r²SCAN gives Ba3LaO4 (Pmn21) a calculated density of 5.30 g/cc.